Calculated properties

compound  symmetry  system  functional  remark  result
cubic Y2O3  -  nitrogen substitutional on oxygen paired with a silicon substitutional on yttrium (NO–SiY), charge -2, C1 symmetry, atom: the defect's N, with 1 Si, 3 Y and 1 O as neighbours  r²SCAN  -  largest principal self-force constant with all other atoms frozen 29.4 eV/Å²; middle eigenvalue of the on-site force-constant matrix with all other atoms held fixed 9.34 eV/Å²; smallest eigenvalue of the on-site force-constant matrix with all other atoms held fixed 8.08 eV/Å²
bare (010) face of beta-phase Ga2O3  -  ligand transfer O* + CCl4 → O-CCl3* + Cl*, which hands Cl to a top Ga atom (originally bonded to 3 O), A = 1.37 nm² per surface cell  r2SCAN+rVV10  not checked against measurements; includes a rearrangement of the surface; the surface is metastable, as it has a lower form  ΔE_rxn (separated reactants → product) -2.99 eV
sphalerite (ZnS)  -  cobalt hopping between interstitial positions, path: the lowest for long-range travel, charge +1  r²SCAN  not checked against measurements  migration energy ΔEm 0.59 eV; pressure derivative of the migration barrier, dE_m/dP 6.5 Å3; lowest slope of migration energy vs. tensile biaxial strain in the (001) plane among hop orientations -37 meV/%; biaxial strain sensitivity of the activation energy for migration, (001) plane, tension positive, signed maximum over orientations -20 meV/%; minimum strain derivative of the migration barrier over orientations, uniaxial stress along [110] (tensile strain positive) -28 meV/%; (∂Em/∂ε)_max over orientations, uniaxial stress along [110], tension positive -6 meV/%
α-cristobalite SiO2(101) with 4.9 single Si-OH groups per nm²  -  reaction O-Cu(dmap)* + H2O → O-Cu(OH)* + Hdmap (co-reactant's ligand exchange; following O-H* + Cu(dmap)2 → O-Cu(dmap)* + Hdmap; the grafted Cu is bonded to one O and one OH of the surface; dmap = 1-dimethylamino-2-propoxo), lateral cell area of 1.63 nm²  HSE06-D3(BJ)//r2SCAN+rVV10  not checked against measurements; the reference surface relaxed to a lower form  adsorption energy prior to reaction, negative for binding -0.72 eV; reaction energy from separated reactants to separated products 1.37 eV; reaction energy ΔE, separated reactants → adsorbed products (before desorption) -0.12 eV; desorption energy of the gaseous product 1.48 eV
reaction CO2* → CO* + O* on Mo(321) precovered with 9.0 CO per nm²  -  lateral cell area: 1.11 nm²  harmonic transition-state theory on optB88-vdW//rev-vdW-DF2  the same calculation in rev-vdW-DF2 missed its lab check on clean surfaces' barriers; the layer has a lower arrangement that the search missed; the barrier may be far too high, as the path may not begin at the reactant's lowest pose; the layer rearranges into a higher form than its reference, and a lower one may exist; the search may have missed a lower arrangement of the layer; any barrier to entering the layer is left out  base-10 logarithm of the reaction probability per incident gas molecule at 300 °C, if not blocked by the layer 0.0
ZrHfO4  Pc, No. 7  aluminum substitutional on zirconium paired with a fluorine substitutional on oxygen (AlZr–FO), polar orthorhombic phase, Hf and Zr in alternate (001) planes, charge +1, spin 1/2, on the O site with 2 Hf and 1 Zr at a mean 2.11 Å, about C1 symmetry, nucleus: Zr with 7 O at 2.08 to 2.26 Å, 3.6 Å from the atom with the most spin  HSE06  a lower, rearranged state exists; the isotropic part lacks core polarization  ⁹¹Zr dipolar hyperfine term T (A∥ = a_iso + 2T) -0.31 MHz
lattice diffusion of Al in fcc Ir  -  -  RPBE  the same calculation in r2SCAN missed its lab check  migration barrier of the Al_Ir–V_Ir complex 2.33 eV
Al2O3/4H-SiC(0001) interface  -  O atom (bonded to 4 Al at 1.81 to 2.13 Å; 2.3 Å from the defect's centre; 5.0 Å into the amorphous Al2O3 from the interface at the Si face (0001) of 4H-SiC) at an O vacancy (charge 0; 5.3 Å into the amorphous Al2O3 from the interface at the C face (000-1) of 4H-SiC) in a stack  PBEsol ΔSCF on HSE06 geometries  atoms' shifts narrowly missed their lab check; one small model of the interface  final-state (screening) contribution to the O 1s binding energy shift relative to the same atom in the defect-free structure -0.22 eV
the reaction CH3CH2I* → CH3CHI* + H* on Ru(0001) precovered with 2.0 CH2CHCHCH2 per nm²  -  1.02 nm² cell  r2SCAN+rVV10//rev-vdW-DF2  the same calculation in rev-vdW-DF2 missed its lab check on clean surfaces' barriers; only an estimate, as no saddle converged; further bonds break past the saddle; the top lies below the separated reactants or products  Ea from the adsorbed reactant 0.55 eV
zinc-blende SiGe  -  missing germanium atom paired with hydrogen in an interstitial position (v_Ge–H_i), ordered alloy, total magnetic moment 0 μB for q = -1 and 1 μB for q = -2  DD-r2SCAN  the same atoms are lower as another defect; the spin is unsure; such values missed their lab check  Franck-Condon photoionization energy for electron release from charge -2 0.35 eV; vertical emission energy for radiative hole capture at charge state -2 0.75 eV; vertical photoionization energy for hole emission from charge state -1 1.07 eV
clean Al(111)  -  reaction Pt(MeCp)Me3 → Pt(MeCp)Me2* + Me* (dissociative adsorption), lateral cell area of 1.10 nm²  r2SCAN+rVV10  this method missed its lab check on barriers; a barrierless path may exist; a higher saddle may lie on the way; a lower path may exist  barrier height referenced to the adsorbed state 0.22 eV; saddle-point energy relative to the separated reactants -0.73 eV; overall energy barrier (largest rise from any state to a later one) 0.22 eV
COOH adsorbed on the Hf/N termination of HfN(100)  -  -  rev-vdW-DF2  this method missed its lab check  formation energy taking H2O(g), CH4(g) and H2(g) as reference states 0.50 eV